Computed values

| compound | space group | case | method | remark | substitution energy E_sub [eV] |
|---|---|---|---|---|---|
| In2Ge2O7 | Fd-3m | Ru substituting for Ge, 1 in 8 | PBEsol | - | 2.66 |
| As5Ga6Sb | No. 157 | substitutional silicon on the gallium site (Si_Ga) (site 2 of 3), 1 in every 18 substituted | r²SCAN | doubtful | 1.55 |
| 2H-CuAlO2 | P63/mmc | In substituting for Al, 1 in 18 | LDA | doubtful: it includes the strain energy of another functional's geometry | 5.42 |
| FeSi2 | No. 64 | substitutional iridium on the iron site (Ir_Fe) (site 1 of 2), 1 in every 8 substituted | MACE-MPA-0 (machine-learned potential) | - | -0.17 |
| S7Se3Sn4Ta | No. 156 | substitutional indium on the tin site (In_Sn) (site 3 of 4), 1 in every 12 substituted | HSE06+D3(BJ) | - | 0.48 |
| CuPt | No. 26 | substitutional gold on the platinum site (Au_Pt) (next to 9 Cu and 3 Pt), 1 in every 12 substituted | PBEsol | - | 0.14 |
| Cu5In | No. 65 | substitutional nickel on the copper site (Ni_Cu) (site 1 of 3), 1 in every 30 substituted | PBEsol | - | -0.19 |
| BaOsF6 | R-3m | Pb substituting for Ba, 1 in 4 | r²SCAN | - | 5.53 |
| NbRh | P4/mmm | Mo substituting for Rh, 1 in 16 | HSE06 | doubtful | 1.76 |
| Ag2GeS3 | No. 36 | substitutional boron on the germanium site (B_Ge), 1 in every 6 substituted | r²SCAN | - | 0.61 |
| Hf3S7SeZr | No. 6 | substitutional platinum on the hafnium site (Pt_Hf) (site 2 of 3), 1 in every 6 substituted | SevenNet-l3i5+D3(BJ) (machine-learned potential) | - | 4.44 |
| SiZnZr2 | No. 5 | substitutional hafnium on the zirconium site (Hf_Zr) (next to 3 Si and 4 Zn), 1 in every 14 substituted | SOGGA | doubtful: it includes the strain energy of another functional's geometry | 0.14 |
| Rb2Sb2SSe3 | P1 | K substituting for Rb (next to 1 S and 5 Se), 1 in 8 | PBEsol | - | -0.02 |
| CuGa2Sc | No. 123 | substitutional niobium on the scandium site (Nb_Sc), 1 in every 8 substituted | PET-MAD-S 1.6 (machine-learned potential) | - | 0.24 |
| chalcopyrite AgAlSe2 | - | substitutional titanium on the aluminum site (Ti_Al), 1 in every 10 substituted | BEEF-vdW | doubtful: it includes the strain energy of another functional's geometry | 0.19 |
| In3Pt2 | No. 164 | substitutional thallium on the indium site (Tl_In) (11-fold site), 1 in every 18 substituted | r²SCAN | - | 1.03 |
| C2GaGeHf4 | No. 187 | substitutional zirconium on the hafnium site (Zr_Hf) (site 2 of 2), 1 in every 16 substituted | r²SCAN+SOC | doubtful: it includes the strain energy of another functional's geometry | 0.00 |
| Al2Ti | No. 139 | substitutional mercury on the aluminum site (Hg_Al), 1 in every 18 substituted | r²SCAN | - | 0.77 |
| Al2CNb3 | No. 213 | substitutional fluorine on the carbon site (F_C), 1 in every 4 substituted | r²SCAN+rVV10 | doubtful: it includes the strain energy of another functional's geometry | -0.76 |
| As3CsZn4 | No. 123 | substitutional rubidium on the cesium site (Rb_Cs), 1 in every 4 substituted | PBEsol | - | 0.15 |
| A15 AuTa3 | - | substitutional lead on the tantalum site (Pb_Ta), 1 in every 24 substituted | PET-OMAD-S (machine-learned potential) | - | 1.53 |
| C6Nb3Si2W | No. 156 | substitutional tin on the silicon site (Sn_Si) (site 1 of 2), 1 in every 6 substituted | optB88-vdW | doubtful: it includes the strain energy of another functional's geometry | 1.18 |
| Al5As6Ga3Sb2 | No. 8 | substitutional silicon on the antimony site (Si_Sb) (next to 3 Al and 1 Ga), 1 in every 6 substituted | PBEsol | - | 0.54 |
| In2S3 | R-3c | Y substituting for In, 1 in 12 | PET-OMat-S (machine-learned potential) | - | -3.66 |
| OTeU | No. 129 | substitutional chlorine on the oxygen site (Cl_O), 1 in every 8 substituted | MACE-MPA-0 (machine-learned potential) | - | 4.54 |
| C15 LaPt2 | No. 227 | substitutional gold on the platinum site (Au_Pt), 1 in every 16 substituted | PET-OMat-S (machine-learned potential) | - | 0.83 |
| LaScPd6 | P4/mmm | Au substituting for Pd (next to 8 Pd and 4 Sc), 1 in 24 | mBEEF | doubtful: it includes the strain energy of another functional's geometry | -0.35 |
| Zr3Pd4P4 | Immm | Se substituting for P (8-fold site), 1 in 12 | PBEsol | - | 0.57 |
| CaMgSc4O8 | R3m | Zr substituting for Sc (4-fold site), 1 in 16 | r²SCAN | doubtful | 2.03 |
| Ir2SrZn | No. 166 | substitutional platinum on the iridium site (Pt_Ir), 1 in every 16 substituted | PET-OMat-S (machine-learned potential) | - | -0.58 |
| S2Se2SnV | No. 8 | substitutional antimony on the selenium site (Sb_Se) (next to 1 Sn and 2 V), 1 in every 12 substituted | r²SCAN+D3(BJ) | - | 0.22 |
| InSe2V | No. 187 | substitutional zinc on the indium site (Zn_In), 1 in every 9 substituted | r²SCAN | - | 0.73 |